According to PET-MAD-S 1.6 (machine-learned potential), a (010) slab of Ga₂AlSb₃ (Imm2) (6.5 Å thick layer) has a surface energy of 0.57 J/m².
At the PBEsol level, Rb₂BrI (P4/mmm) shows a lattice constant a of 4.220 Å, a lattice constant c of 8.444 Å, a density of 4.172 g/cm³, a mean distance to the nearest neighbour of 3.625 Å and a mean distance from Rb to its 14 nearest neighbours of 3.898 Å.
According to PET-OMat-S (machine-learned potential), a neutral interstitial H atom in In₃GaAl₂N₆ (P3m1) (36-atom supercell, referenced to the pure elements) has a formation energy of 1.13 eV.
According to r2SCAN, a (100) slab of InGaAl₂N₄ (I4̄) (6.8 Å thick layer) has a mean distance to the nearest neighbour of 1.860 Å, a distance between the film's outermost nuclei of 5.983 Å and a shortest distance between two atoms of 1.511 Å.